Simulation summary

The etch step (*Si)2(*SiCl)SiCl + Br(g) → Si-Br-Si, with the radical bridging the two atoms whose bond has parted (Br• breaking the Si-Si dimer bond) on Cl-terminated Si(100)-(2×1), one Cl per dimer atom (in-plane supercell area: 1.18 nm2) was studied in rev-vdW-DF2//r²SCAN+rVV10 (remark: r2SCAN+rVV10 missed its lab check on barriers; a barrierless path may exist; its electronic state is in doubt; other bonds change too; semilocal DFT tends to lower or remove radicals' barriers; the path was followed in a higher electronic state; the saddle covers only part of the step), where its reverse barrier equals 0.72 eV.